[hybrid DFT (HSE06)] In2AlGa3As4Sb2 (P1): volume = 27 Å^3/atom